First-principles data

SrHg in Pm-3m, r2SCAN structure
functional: DFT-HSE06
ballistic-limit conductance per cross-sectional area, current crossing the (001) plane: 0.497 ×10¹⁵ S/m²
ballistic-limit conductance per cross-sectional area, current crossing the (110) plane: 0.561 ×10¹⁵ S/m²
ballistic-limit conductance per cross-sectional area, current crossing the (111) plane: 0.601 ×10¹⁵ S/m²

Y5Ge4 in Cmce, r2SCAN structure, axes b < c < a
functional: DFT-PBEsol
ballistic-limit conductance per cross-sectional area, current crossing the (111) plane: 0.260 ×10¹⁵ S/m²

PdPb$_2$ in I4/mcm, tetragonal, r2SCAN structure
functional: r²SCAN + SOC
ballistic-limit conductance per cross-sectional area, current crossing the (001) plane: 0.477 ×10¹⁵ S/m²
ballistic-limit conductance per cross-sectional area, current crossing the (100) plane: 0.542 ×10¹⁵ S/m²
ballistic-limit conductance per cross-sectional area, current crossing the (110) plane: 0.533 ×10¹⁵ S/m²
ballistic-limit conductance per cross-sectional area, current crossing the (101) plane: 0.519 ×10¹⁵ S/m²
ballistic-limit conductance per cross-sectional area, current crossing the (111) plane: 0.519 ×10¹⁵ S/m²

gamma′-Cu$_3$Al, r2SCAN structure, axes a < c < b
functional: DFT-r2SCAN
ballistic-limit conductance per cross-sectional area, current crossing the (111) plane: 0.983 ×10¹⁵ S/m²

SrPd$_4$B in Pnma, orthorhombic, r2SCAN structure, axes b < a < c
functional: DFT-HSE06
ballistic-limit conductance per cross-sectional area, current crossing the (001) plane: 0.218 ×10¹⁵ S/m²
ballistic-limit conductance per cross-sectional area, current crossing the (100) plane: 0.412 ×10¹⁵ S/m²
ballistic-limit conductance per cross-sectional area, current crossing the (010) plane: 0.287 ×10¹⁵ S/m²
ballistic-limit conductance per cross-sectional area, current crossing the (110) plane: 0.342 ×10¹⁵ S/m²
ballistic-limit conductance per cross-sectional area, current crossing the (101) plane: 0.376 ×10¹⁵ S/m²
ballistic-limit conductance per cross-sectional area, current crossing the (011) plane: 0.279 ×10¹⁵ S/m²

Hf$_2$Pd in Fd$\bar{3}$m, cubic, r2SCAN structure
functional: DFT-r2SCAN
remark: it has a gap, or nearly one, in some functional, so may be no metal
ballistic-limit conductance per cross-sectional area, current crossing the (001) plane: 0.332 ×10¹⁵ S/m²
ballistic-limit conductance per cross-sectional area, current crossing the (110) plane: 0.321 ×10¹⁵ S/m²
ballistic-limit conductance per cross-sectional area, current crossing the (111) plane: 0.326 ×10¹⁵ S/m²

Zr$_4$Al$_3$ in P6/mmm, hexagonal
functional: DFT-r2SCAN
remark: not checked against measurements
ballistic-limit conductance per cross-sectional area, current crossing the (0001) plane: 0.494 ×10¹⁵ S/m²
ballistic-limit conductance per cross-sectional area, current crossing the (10$\bar{1}$0) plane: 0.340 ×10¹⁵ S/m²
ballistic-limit conductance per cross-sectional area, current crossing the (11$\bar{2}$0) plane: 0.337 ×10¹⁵ S/m²
ballistic-limit conductance per cross-sectional area, current crossing the (10$\bar{1}$1) plane: 0.477 ×10¹⁵ S/m²
orientation-averaged ballistic conductance per unit area: 0.435 ×10¹⁵ S/m²

Ta$_5$Ni$_4$P$_4$ in I4/m, tetragonal, r2SCAN structure
functional: DFT-PBEsol
ballistic-limit conductance per cross-sectional area, current crossing the (001) plane: 0.345 ×10¹⁵ S/m²
ballistic-limit conductance per cross-sectional area, current crossing the (100) plane: 0.305 ×10¹⁵ S/m²
ballistic-limit conductance per cross-sectional area, current crossing the (110) plane: 0.306 ×10¹⁵ S/m²
ballistic-limit conductance per cross-sectional area, current crossing the (101) plane: 0.340 ×10¹⁵ S/m²
ballistic-limit conductance per cross-sectional area, current crossing the (111) plane: 0.335 ×10¹⁵ S/m²

alpha-Al$_3$Y
functional: r²SCAN + SOC
remark: not checked against measurements
ballistic-limit conductance per cross-sectional area, current crossing the (0001) plane: 0.566 ×10¹⁵ S/m²
ballistic-limit conductance per cross-sectional area, current crossing the (10$\bar{1}$0) plane: 0.308 ×10¹⁵ S/m²
ballistic-limit conductance per cross-sectional area, current crossing the (11$\bar{2}$0) plane: 0.317 ×10¹⁵ S/m²
ballistic-limit conductance per cross-sectional area, current crossing the (10$\bar{1}$1) plane: 0.485 ×10¹⁵ S/m²
orientation-averaged ballistic conductance per unit area: 0.416 ×10¹⁵ S/m²

hcp Zn
functional: DFT-HSE06
remark: not checked against measurements
ballistic-limit conductance per cross-sectional area, current crossing the (0001) plane: 0.848 ×10¹⁵ S/m²
ballistic-limit conductance per cross-sectional area, current crossing the (10$\bar{1}$0) plane: 0.705 ×10¹⁵ S/m²
ballistic-limit conductance per cross-sectional area, current crossing the (11$\bar{2}$0) plane: 0.752 ×10¹⁵ S/m²
ballistic-limit conductance per cross-sectional area, current crossing the (10$\bar{1}$1) plane: 0.764 ×10¹⁵ S/m²
orientation-averaged ballistic conductance per unit area: 0.794 ×10¹⁵ S/m²

D023-ZrGa$_3$, r2SCAN structure
functional: DFT-PBEsol
ballistic-limit conductance per cross-sectional area, current crossing the (001) plane: 0.301 ×10¹⁵ S/m²
ballistic-limit conductance per cross-sectional area, current crossing the (100) plane: 0.468 ×10¹⁵ S/m²
ballistic-limit conductance per cross-sectional area, current crossing the (110) plane: 0.472 ×10¹⁵ S/m²
ballistic-limit conductance per cross-sectional area, current crossing the (101) plane: 0.464 ×10¹⁵ S/m²
ballistic-limit conductance per cross-sectional area, current crossing the (111) plane: 0.469 ×10¹⁵ S/m²

eta-MgZn2 in P63/mmc, r2SCAN structure
functional: DFT-PBEsol
ballistic-limit conductance per cross-sectional area, current crossing the (0001) plane: 0.486 ×10¹⁵ S/m²
ballistic-limit conductance per cross-sectional area, current crossing the (10$\bar{1}$0) plane: 0.509 ×10¹⁵ S/m²
ballistic-limit conductance per cross-sectional area, current crossing the (11$\bar{2}$0) plane: 0.522 ×10¹⁵ S/m²
ballistic-limit conductance per cross-sectional area, current crossing the (10$\bar{1}$1) plane: 0.519 ×10¹⁵ S/m²

Y2Au2Sn in P42/mnm, r2SCAN structure
functional: DFT-r2SCAN
ballistic-limit conductance per cross-sectional area, current crossing the (001) plane: 0.368 ×10¹⁵ S/m²
ballistic-limit conductance per cross-sectional area, current crossing the (100) plane: 0.199 ×10¹⁵ S/m²
ballistic-limit conductance per cross-sectional area, current crossing the (110) plane: 0.200 ×10¹⁵ S/m²
ballistic-limit conductance per cross-sectional area, current crossing the (101) plane: 0.321 ×10¹⁵ S/m²
ballistic-limit conductance per cross-sectional area, current crossing the (111) plane: 0.297 ×10¹⁵ S/m²

MgCuSn in F$\bar{4}$3m, cubic, r2SCAN structure
functional: DFT-r2SCAN
ballistic-limit conductance per cross-sectional area, current crossing the (001) plane: 0.704 ×10¹⁵ S/m²
ballistic-limit conductance per cross-sectional area, current crossing the (110) plane: 0.686 ×10¹⁵ S/m²
ballistic-limit conductance per cross-sectional area, current crossing the (111) plane: 0.712 ×10¹⁵ S/m²

InMo6S8 in R-3, r2SCAN structure
functional: LAK
ballistic-limit conductance per cross-sectional area, current crossing the (0001) plane: 0.222 ×10¹⁵ S/m²
ballistic-limit conductance per cross-sectional area, current crossing the (10$\bar{1}$0) plane: 0.146 ×10¹⁵ S/m²
ballistic-limit conductance per cross-sectional area, current crossing the (11$\bar{2}$0) plane: 0.144 ×10¹⁵ S/m²
ballistic-limit conductance per cross-sectional area, current crossing the (10$\bar{1}$1) plane: 0.182 ×10¹⁵ S/m²

Hg2Cd in I4/mmm, r2SCAN structure
functional: DFT-r2SCAN
remark: the lattice has imaginary phonons at 295 K in one or more functionals
ballistic-limit conductance per cross-sectional area, current crossing the (001) plane: 0.721 ×10¹⁵ S/m²
ballistic-limit conductance per cross-sectional area, current crossing the (100) plane: 0.590 ×10¹⁵ S/m²
ballistic-limit conductance per cross-sectional area, current crossing the (110) plane: 0.592 ×10¹⁵ S/m²
ballistic-limit conductance per cross-sectional area, current crossing the (101) plane: 0.641 ×10¹⁵ S/m²
ballistic-limit conductance per cross-sectional area, current crossing the (111) plane: 0.621 ×10¹⁵ S/m²

Zr$_5$Sb$_3$S in P6$_3$/mcm, hexagonal, r2SCAN structure
functional: DFT-r2SCAN
ballistic-limit conductance per cross-sectional area, current crossing the (0001) plane: 0.400 ×10¹⁵ S/m²
ballistic-limit conductance per cross-sectional area, current crossing the (10$\bar{1}$0) plane: 0.252 ×10¹⁵ S/m²
ballistic-limit conductance per cross-sectional area, current crossing the (11$\bar{2}$0) plane: 0.256 ×10¹⁵ S/m²
ballistic-limit conductance per cross-sectional area, current crossing the (10$\bar{1}$1) plane: 0.361 ×10¹⁵ S/m²

YRuB$_2$ in Pnma, orthorhombic, r2SCAN structure, axes b < a < c
functional: DFT-r2SCAN
ballistic-limit conductance per cross-sectional area, current crossing the (111) plane: 0.355 ×10¹⁵ S/m²

LiPt$_3$B in P$\bar{6}$2m, hexagonal, r2SCAN structure
functional: LAK
ballistic-limit conductance per cross-sectional area, current crossing the (0001) plane: 0.919 ×10¹⁵ S/m²
ballistic-limit conductance per cross-sectional area, current crossing the (10$\bar{1}$0) plane: 0.346 ×10¹⁵ S/m²
ballistic-limit conductance per cross-sectional area, current crossing the (11$\bar{2}$0) plane: 0.336 ×10¹⁵ S/m²
ballistic-limit conductance per cross-sectional area, current crossing the (10$\bar{1}$1) plane: 0.870 ×10¹⁵ S/m²

CaPtIn in Pnma, orthorhombic, r2SCAN structure, axes b < a < c
functional: LAK
ballistic-limit conductance per cross-sectional area, current crossing the (001) plane: 0.349 ×10¹⁵ S/m²
ballistic-limit conductance per cross-sectional area, current crossing the (100) plane: 0.383 ×10¹⁵ S/m²
ballistic-limit conductance per cross-sectional area, current crossing the (010) plane: 0.544 ×10¹⁵ S/m²
ballistic-limit conductance per cross-sectional area, current crossing the (110) plane: 0.530 ×10¹⁵ S/m²
ballistic-limit conductance per cross-sectional area, current crossing the (101) plane: 0.376 ×10¹⁵ S/m²
ballistic-limit conductance per cross-sectional area, current crossing the (011) plane: 0.515 ×10¹⁵ S/m²

delta′-Al$_3$Li
functional: DFT-PBEsol
remark: not checked against measurements
ballistic-limit conductance per cross-sectional area, current crossing the (001) plane: 0.937 ×10¹⁵ S/m²
ballistic-limit conductance per cross-sectional area, current crossing the (110) plane: 0.948 ×10¹⁵ S/m²
ballistic-limit conductance per cross-sectional area, current crossing the (111) plane: 0.922 ×10¹⁵ S/m²
orientation-averaged ballistic conductance per unit area: 0.941 ×10¹⁵ S/m²

BaPt in P63/mmc, r2SCAN structure
functional: LAK
ballistic-limit conductance per cross-sectional area, current crossing the (0001) plane: 0.155 ×10¹⁵ S/m²
ballistic-limit conductance per cross-sectional area, current crossing the (10$\bar{1}$0) plane: 0.149 ×10¹⁵ S/m²
ballistic-limit conductance per cross-sectional area, current crossing the (11$\bar{2}$0) plane: 0.149 ×10¹⁵ S/m²
ballistic-limit conductance per cross-sectional area, current crossing the (10$\bar{1}$1) plane: 0.165 ×10¹⁵ S/m²

tetragonal NiZn, r2SCAN structure
functional: LAK
ballistic-limit conductance per cross-sectional area, current crossing the (001) plane: 1.05 ×10¹⁵ S/m²
ballistic-limit conductance per cross-sectional area, current crossing the (100) plane: 0.659 ×10¹⁵ S/m²
ballistic-limit conductance per cross-sectional area, current crossing the (110) plane: 0.575 ×10¹⁵ S/m²
ballistic-limit conductance per cross-sectional area, current crossing the (101) plane: 0.776 ×10¹⁵ S/m²
ballistic-limit conductance per cross-sectional area, current crossing the (111) plane: 0.721 ×10¹⁵ S/m²

Ni3Sn-type ZrNi$_3$, r2SCAN structure
functional: DFT-r2SCAN
ballistic-limit conductance per cross-sectional area, current crossing the (0001) plane: 0.355 ×10¹⁵ S/m²
ballistic-limit conductance per cross-sectional area, current crossing the (10$\bar{1}$0) plane: 0.180 ×10¹⁵ S/m²
ballistic-limit conductance per cross-sectional area, current crossing the (11$\bar{2}$0) plane: 0.180 ×10¹⁵ S/m²
ballistic-limit conductance per cross-sectional area, current crossing the (10$\bar{1}$1) plane: 0.281 ×10¹⁵ S/m²

theta-CuGa$_2$
functional: DFT-r2SCAN
remark: not checked against measurements
ballistic-limit conductance per cross-sectional area, current crossing the (001) plane: 0.612 ×10¹⁵ S/m²
ballistic-limit conductance per cross-sectional area, current crossing the (100) plane: 0.780 ×10¹⁵ S/m²
ballistic-limit conductance per cross-sectional area, current crossing the (110) plane: 0.811 ×10¹⁵ S/m²
ballistic-limit conductance per cross-sectional area, current crossing the (101) plane: 0.754 ×10¹⁵ S/m²
ballistic-limit conductance per cross-sectional area, current crossing the (111) plane: 0.803 ×10¹⁵ S/m²
orientation-averaged ballistic conductance per unit area: 0.748 ×10¹⁵ S/m²

Sc6Pb5 in Ibam, r2SCAN structure, axes c < a < b
functional: r²SCAN + SOC
ballistic-limit conductance per cross-sectional area, current crossing the (111) plane: 0.118 ×10¹⁵ S/m²

Li$_2$AuBi in F$\bar{4}$3m, cubic, r2SCAN structure
functional: r²SCAN + SOC
remark: the lattice has imaginary phonons at 295 K in one or more functionals
ballistic-limit conductance per cross-sectional area, current crossing the (001) plane: 0.109 ×10¹⁵ S/m²
ballistic-limit conductance per cross-sectional area, current crossing the (110) plane: 0.110 ×10¹⁵ S/m²
ballistic-limit conductance per cross-sectional area, current crossing the (111) plane: 0.113 ×10¹⁵ S/m²

La$_2$RhIn$_8$ in P4/mmm, tetragonal, r2SCAN structure
functional: r²SCAN + SOC
ballistic-limit conductance per cross-sectional area, current crossing the (001) plane: 0.269 ×10¹⁵ S/m²
ballistic-limit conductance per cross-sectional area, current crossing the (100) plane: 0.451 ×10¹⁵ S/m²
ballistic-limit conductance per cross-sectional area, current crossing the (110) plane: 0.473 ×10¹⁵ S/m²
ballistic-limit conductance per cross-sectional area, current crossing the (101) plane: 0.440 ×10¹⁵ S/m²
ballistic-limit conductance per cross-sectional area, current crossing the (111) plane: 0.461 ×10¹⁵ S/m²

BaPdGe3 in I4mm, r2SCAN structure
functional: DFT-HSE06
ballistic-limit conductance per cross-sectional area, current crossing the (001) plane: 0.356 ×10¹⁵ S/m²
ballistic-limit conductance per cross-sectional area, current crossing the (100) plane: 0.498 ×10¹⁵ S/m²
ballistic-limit conductance per cross-sectional area, current crossing the (110) plane: 0.496 ×10¹⁵ S/m²
ballistic-limit conductance per cross-sectional area, current crossing the (101) plane: 0.485 ×10¹⁵ S/m²
ballistic-limit conductance per cross-sectional area, current crossing the (111) plane: 0.489 ×10¹⁵ S/m²

CeCo4B4-type YRh$_4$B$_4$, r2SCAN structure
functional: DFT-HSE06
ballistic-limit conductance per cross-sectional area, current crossing the (001) plane: 0.424 ×10¹⁵ S/m²
ballistic-limit conductance per cross-sectional area, current crossing the (100) plane: 0.560 ×10¹⁵ S/m²
ballistic-limit conductance per cross-sectional area, current crossing the (110) plane: 0.536 ×10¹⁵ S/m²
ballistic-limit conductance per cross-sectional area, current crossing the (101) plane: 0.554 ×10¹⁵ S/m²
ballistic-limit conductance per cross-sectional area, current crossing the (111) plane: 0.550 ×10¹⁵ S/m²

La3Pd4Si4 in Immm, r2SCAN structure, axes a < b < c
functional: DFT-r2SCAN
ballistic-limit conductance per cross-sectional area, current crossing the (001) plane: 0.292 ×10¹⁵ S/m²
ballistic-limit conductance per cross-sectional area, current crossing the (100) plane: 0.517 ×10¹⁵ S/m²
ballistic-limit conductance per cross-sectional area, current crossing the (010) plane: 0.466 ×10¹⁵ S/m²
ballistic-limit conductance per cross-sectional area, current crossing the (110) plane: 0.489 ×10¹⁵ S/m²
ballistic-limit conductance per cross-sectional area, current crossing the (101) plane: 0.516 ×10¹⁵ S/m²
ballistic-limit conductance per cross-sectional area, current crossing the (011) plane: 0.464 ×10¹⁵ S/m²

Hf2Ni3Si4 in Cmce, r2SCAN structure, axes a < c < b
functional: DFT-HSE06
ballistic-limit conductance per cross-sectional area, current crossing the (111) plane: 0.428 ×10¹⁵ S/m²